clean RuAl(110) slab, surface Ru atom (bonded to 6 Al and 4 Ru, and to 2 C and Co of the adsorbate; 0.1 Å above the adsorbate-free surface's top heavy atom) beside reacted dicobalt hexacarbonyl tert-butylacetylene (split into C10H9Co2O4 (on Al and Ru), 2 × CO (on Ru) and H (on Ru)), adsorbed at a surface density of 1.00 × 10¹⁴ per cm²; PBEsol ΔSCF on r2SCAN+rVV10 geometries (remark: its lab check passed, but had no case like this; its calibration, in a metal, may not carry over; other products may be lower); Ru 3d5/2 core-electron binding energy (CEBE) from EF on a scale anchored to one measured line 279.35 eV
clean (0001) surface of ruthenium, full inhibitor layer of methanethiol (bound by MeSH → CH3S* + ½ H2), in-plane cell area 1.57 nm², areal density of 6.3 molecules/nm²; RPBE//r2SCAN+rVV10 (remark: r2SCAN+rVV10 missed its lab check on layers' densities and losses); average energy change of the reaction per molecule -1.02 eV; reaction energy for returning the most weakly bound molecule to the layer -0.34 eV